Calculations on TiOsIrGa in #216 with r²SCAN yield a density of 14.68 g/cm³, an energy above competing phases of -39 meV/atom and a cohesive energy of 6.42 eV/atom.
With linear response in PBEsol, we obtain for Na3Ra5Pt in #107 an electron-phonon coupling λ of 0.20.
With r²SCAN, we obtain for ordered Ba0.5Sr0.5Ga in #38 a computed band gap of 0.00 eV.
With r²SCAN, we obtain for ScGa2Al3 in #123 a density of 4.40 g/cm³, an energy above competing phases of 25 meV/atom, a cohesive energy of 3.73 eV/atom and a states at Fermi level of 0.45 per eV per atom.